Calculated properties

Formula	Space group	System	Theory	Remark	Result	experiment
GeS2	I-42d	-	HSE	-	calculated widest gap near the Fermi level 3.731 eV; calculated gap between filled and empty levels 3.731 eV	GeS2 (amorphous, glass): optical gap = 3.2 eV (approximate)
Nb2CP	No. 194	(11-20) surface, 4.9 Å thick layer	GGA-PBEsol	-	work function 4.23 eV	-
Cu3Au-type Pt3Sn	-	gallium on the tin site, 1-in-8 replacement	MACE-MPA-0 (machine-learned potential)	-	substitution energy -0.23 eV	-
NaNiSO4F	No. 15	neutral sodium-site vacancy, 32-site supercell	HSEsol	not the ground state	calculated widest gap near the Fermi level 3.692 eV; calculated gap between filled and empty levels 0.345 eV; net spin moment of the cell 7 μB; largest spin moment on one atom 1.737 μB	-